DFT results

* rhombohedral ordered Mg0.25Hg0.75Te(11-20) surface (R3m), film 9.2 angstroms in thickness: r2SCAN meta-GGA EA 4.06 eV
* tetragonal TiTa8(100) surface (I4/mmm), film 14.7 angstroms in thickness: r2SCAN+SOC work function φ 3.79 eV
* HfAuN, (010)-cut slab, ~10 Å thick, indexed on the ordered crystal's axes: rVV10 work function φ 4.25 eV
* Zr5CuSb3 (P63/mcm), Hf substituting for Zr (8-fold site), 1 in 20: PET-MAD-S 1.6 (machine-learned potential) substitution energy E_sub 0.42 eV